Simulation summary

We ran DFT-r2SCAN on a (001)-oriented surface of Ga2Sc4O (I4/mmm) (remark: on (001), next to Ga and Sc) and found that its r2SCAN final-state (FS) energy of H2 split into neighbouring adsorbates is -0.10 eV.

We ran DFT-r2SCAN on a (20-1)-oriented surface of Ga13Rh4 (C2/m) (remark: perhaps lowered by a distortion) and found that its surface energy is 0.7 J/m².

We ran DFT-r2SCAN on a (100)-oriented surface of one-dimensional long-period superstructure Cu3Pd (P4/mmm) and found that its surface energy is 1.8 J/m².

When the (0001) surface of Tb3ThC2 (R-3m) is calculated with vdW-DF3-opt2, the work function φ is 3.8 eV.